Calculated properties

Compound; Space group; Theory; Result
Rb3LuBr6; R-3; GGA-PBEsol; "elastic constant C44 4.24 GPa; highest zone-center phonon frequency of the computed cell 164.9 cm-1; Poisson's ratio (Voigt–Reuss–Hill average) 0.350; polycrystalline P-wave velocity 2.142 km s⁻¹; transverse acoustic velocity vT in polycrystalline form 1.030 km s⁻¹; Debye temperature from elastic constants 101.5 K"
tetragonal VBa2S2Se2; I4/mmm, No. 139; PET-OMat-S (machine-learned potential); "elastic constant C44 19.92 GPa; Poisson's ratio (Voigt–Reuss–Hill average) 0.277; polycrystalline P-wave velocity 4.194 km s⁻¹; transverse acoustic velocity vT in polycrystalline form 2.329 km s⁻¹; Debye temperature from elastic constants 259.3 K"
rhombohedral Al3NiTi2; R-3m, No. 166; PET-OMat-S (machine-learned potential); "elastic constant C44 88.31 GPa; Poisson's ratio (Voigt–Reuss–Hill average) 0.218; polycrystalline P-wave velocity 7.484 km s⁻¹; transverse acoustic velocity vT in polycrystalline form 4.493 km s⁻¹; Debye temperature from elastic constants 600.4 K"
rhombohedral LaRbSTe; R3m, No. 160; PET-MAD-S 1.6 (machine-learned potential); "elastic constant C44 19.66 GPa; Poisson's ratio (Voigt–Reuss–Hill average) 0.246; polycrystalline P-wave velocity 3.587 km s⁻¹; transverse acoustic velocity vT in polycrystalline form 2.081 km s⁻¹; Debye temperature from elastic constants 209.5 K"
hexagonal Zr6BSi2; P-62m, No. 189; MACE-MPA-0 (machine-learned potential); "elastic constant C44 95.38 GPa; Poisson's ratio (Voigt–Reuss–Hill average) 0.248; polycrystalline P-wave velocity 6.070 km s⁻¹; transverse acoustic velocity vT in polycrystalline form 3.515 km s⁻¹; Debye temperature from elastic constants 439.9 K"
cubic AlGaZn; F-43m, No. 216; GGA-PBEsol; "elastic constant C44 24.49 GPa; Drude plasma energy ħω_p averaged over directions 8.035 eV; direction-averaged resistivity scaling figure of merit (ρ0λ) 9.459 10⁻¹⁶ Ω m²; Poisson's ratio (Voigt–Reuss–Hill average) 0.379; polycrystalline P-wave velocity 4.292 km s⁻¹; transverse acoustic velocity vT in polycrystalline form 1.898 km s⁻¹"
tetragonal InLa2BaN; P4/mmm, No. 123; PET-OMat-S (machine-learned potential); "elastic constant C44 22.27 GPa; Poisson's ratio (Voigt–Reuss–Hill average) 0.258; polycrystalline P-wave velocity 3.687 km s⁻¹; transverse acoustic velocity vT in polycrystalline form 2.105 km s⁻¹; Debye temperature from elastic constants 224.8 K"
cubic SnIrHfLi; F-43m, No. 216; AM05; "elastic constant C44 112.5 GPa; Poisson's ratio (Voigt–Reuss–Hill average) 0.275; polycrystalline P-wave velocity 4.624 km s⁻¹; transverse acoustic velocity vT in polycrystalline form 2.576 km s⁻¹; Debye temperature from elastic constants 337.1 K"
trigonal Al2GaBAs4; P3m1, No. 156; PET-OMAD-S (machine-learned potential); "elastic constant C44 34.29 GPa; Poisson's ratio (Voigt–Reuss–Hill average) 0.274; calculated Vickers hardness (empirical relation) 6.073 GPa; polycrystalline P-wave velocity 5.423 km s⁻¹; transverse acoustic velocity vT in polycrystalline form 3.025 km s⁻¹; Debye temperature from elastic constants 366.4 K"
SrCaNCl; P-3m1; PET-OMat-S (machine-learned potential); "elastic constant C44 29.69 GPa; Poisson's ratio (Voigt–Reuss–Hill average) 0.215; polycrystalline P-wave velocity 5.295 km s⁻¹; transverse acoustic velocity vT in polycrystalline form 3.192 km s⁻¹; Debye temperature from elastic constants 378.3 K"
tetragonal Al2InP2As; I-4m2, No. 119; PET-OMat-S (machine-learned potential); "elastic constant C44 49.79 GPa; Poisson's ratio (Voigt–Reuss–Hill average) 0.267; calculated Vickers hardness (empirical relation) 5.785 GPa; polycrystalline P-wave velocity 5.782 km s⁻¹; transverse acoustic velocity vT in polycrystalline form 3.259 km s⁻¹; Debye temperature from elastic constants 377.1 K"
tetragonal SnAg2BeTe4; I-4, No. 82; MACE-MPA-0 (machine-learned potential); "elastic constant C44 19.96 GPa; highest zone-center phonon frequency of the computed cell 440.1 cm-1; Poisson's ratio (Voigt–Reuss–Hill average) 0.344; polycrystalline P-wave velocity 3.213 km s⁻¹; transverse acoustic velocity vT in polycrystalline form 1.566 km s⁻¹; Debye temperature from elastic constants 166.8 K"
tetragonal Cu5MoNbTi; P4/mmm, No. 123; PET-OMat-S (machine-learned potential); "elastic constant C44 98.16 GPa; Poisson's ratio (Voigt–Reuss–Hill average) 0.357; polycrystalline P-wave velocity 5.114 km s⁻¹; transverse acoustic velocity vT in polycrystalline form 2.408 km s⁻¹; Debye temperature from elastic constants 337.0 K"
ZrTi3Mo6Cr2; R3m; MACE-MPA-0 (machine-learned potential); "elastic constant C44 53.16 GPa; Poisson's ratio (Voigt–Reuss–Hill average) 0.339; polycrystalline P-wave velocity 5.869 km s⁻¹; transverse acoustic velocity vT in polycrystalline form 2.898 km s⁻¹; Debye temperature from elastic constants 381.7 K"
In4PN2Sb; P-4m2; PET-OMAD-S (machine-learned potential); "elastic constant C44 29.29 GPa; Poisson's ratio (Voigt–Reuss–Hill average) 0.356; calculated Vickers hardness (empirical relation) 3.755 GPa; polycrystalline P-wave velocity 4.272 km s⁻¹; transverse acoustic velocity vT in polycrystalline form 2.019 km s⁻¹; Debye temperature from elastic constants 242.2 K"
trigonal Rh3P3I5Br; P31m, No. 157; rVV10; "elastic constant C44 7.75 GPa; Poisson's ratio (Voigt–Reuss–Hill average) 0.317"
hexagonal GaNb3C2; P63/mmc, No. 194; PET-OMAD-S (machine-learned potential); "elastic constant C44 135.2 GPa; Poisson's ratio (Voigt–Reuss–Hill average) 0.263; polycrystalline P-wave velocity 6.487 km s⁻¹; transverse acoustic velocity vT in polycrystalline form 3.678 km s⁻¹; Debye temperature from elastic constants 515.8 K"
La2Cu2GeSn; P-6m2; SevenNet-l3i5 (machine-learned potential); "elastic constant C44 26.22 GPa; Poisson's ratio (Voigt–Reuss–Hill average) 0.335; polycrystalline P-wave velocity 3.714 km s⁻¹; transverse acoustic velocity vT in polycrystalline form 1.850 km s⁻¹; Debye temperature from elastic constants 215.3 K"
trigonal Zn5CdS5Se; P3m1, No. 156; PET-OMAD-S (machine-learned potential); "elastic constant C44 24.31 GPa; Poisson's ratio (Voigt–Reuss–Hill average) 0.318; polycrystalline P-wave velocity 4.871 km s⁻¹; transverse acoustic velocity vT in polycrystalline form 2.517 km s⁻¹; Debye temperature from elastic constants 306.0 K"
hexagonal GaPdV; P-62m, No. 189; MACE-MPA-0 (machine-learned potential); "elastic constant C44 34.54 GPa; Poisson's ratio (Voigt–Reuss–Hill average) 0.326; polycrystalline P-wave velocity 4.632 km s⁻¹; transverse acoustic velocity vT in polycrystalline form 2.352 km s⁻¹; Debye temperature from elastic constants 322.5 K"
tetragonal Sr2SiO4; I4/mmm, No. 139; SevenNet-l3i5 (machine-learned potential); "elastic constant C44 67.97 GPa; Poisson's ratio (Voigt–Reuss–Hill average) 0.268; polycrystalline P-wave velocity 6.634 km s⁻¹; transverse acoustic velocity vT in polycrystalline form 3.734 km s⁻¹; Debye temperature from elastic constants 534.9 K"
KGaO2; P63/mmc; SevenNet-l3i5 (machine-learned potential); "elastic constant C44 40.05 GPa; Poisson's ratio (Voigt–Reuss–Hill average) 0.303; polycrystalline P-wave velocity 5.983 km s⁻¹; transverse acoustic velocity vT in polycrystalline form 3.179 km s⁻¹; Debye temperature from elastic constants 453.8 K"
tetragonal In2CdGeN4; I-42m, No. 121; GGA-PBEsol; "elastic constant C44 90.04 GPa; Poisson's ratio (Voigt–Reuss–Hill average) 0.317; polycrystalline P-wave velocity 5.747 km s⁻¹; transverse acoustic velocity vT in polycrystalline form 2.975 km s⁻¹; Debye temperature from elastic constants 409.3 K"
tetragonal Cs2POF5; I4mm, No. 107; SevenNet-l3i5 (machine-learned potential); "elastic constant C44 5.76 GPa; Poisson's ratio (Voigt–Reuss–Hill average) 0.335; polycrystalline P-wave velocity 2.556 km s⁻¹; transverse acoustic velocity vT in polycrystalline form 1.273 km s⁻¹; Debye temperature from elastic constants 155.3 K"